rhombohedral Ag3LuCl6 in R-3 by r2SCAN+rVV10 -> Cl quadrupolar coupling constant CQ (absolute value) 8.82 MHz, highest NQR transition frequency for Cl 5.04 MHz
tetragonal MnCu2SiTe4 in I-42m by r2SCAN+rVV10 -> Mn quadrupolar coupling constant CQ (absolute value) 18.4 MHz, highest NQR transition frequency for Mn 5.51 MHz, electric field gradient (EFG) Vzz at silicon nuclei 0.081 ×10²¹ V/m², electric field gradient asymmetry η at the silicon nucleus 0.31, electric field gradient (EFG) Vzz at tellurium nuclei 41.6 ×10²¹ V/m², electric field gradient asymmetry η at the tellurium nucleus 0.05
tetragonal Nb2YbRb2O7 in I4/mmm by r2SCAN -> Nb quadrupolar coupling constant CQ (absolute value) 77.9 MHz, highest NQR transition frequency for Nb 13.0 MHz
tetragonal MgLa2S4 in I-42d by r2SCAN -> Mg quadrupolar coupling constant CQ (absolute value) 10.8 MHz, highest NQR transition frequency for Mg 3.23 MHz, electric field gradient (EFG) Vzz at sulfur nuclei -3.91 ×10²¹ V/m², electric field gradient asymmetry η at the sulfur nucleus 0.91, S quadrupolar coupling constant CQ (absolute value) 6.56 MHz, highest NQR transition frequency for S 3.70 MHz
monoclinic AgLiRbBr3 in P2_1/m by r2SCAN+rVV10 -> Li quadrupolar coupling constant CQ (absolute value) 0.038 MHz, highest NQR transition frequency for Li 0.020 MHz, electric field gradient (EFG) Vzz at silver nuclei 3.13 ×10²¹ V/m², electric field gradient asymmetry η at the silver nucleus 0.08
monoclinic PtCu2Y2SrBa2O10 in C2/m by r2SCAN+U -> Cu quadrupolar coupling constant CQ (absolute value) 43.9 MHz, highest NQR transition frequency for Cu 22.0 MHz
monoclinic CrSrNaF6 in P2_1/c by r2SCAN+U -> Sr quadrupolar coupling constant CQ (absolute value) 37.1 MHz, highest NQR transition frequency for Sr 6.13 MHz, electric field gradient (EFG) Vzz at chromium nuclei -0.61 ×10²¹ V/m², electric field gradient asymmetry η at the chromium nucleus 0.76, Cr quadrupolar coupling constant CQ (absolute value) 2.22 MHz, highest NQR transition frequency for Cr 1.21 MHz
rhombohedral Mo3V2Ti2 in R-3m by r2SCAN -> V quadrupolar coupling constant CQ (absolute value) 0.110 MHz, highest NQR transition frequency for V 0.024 MHz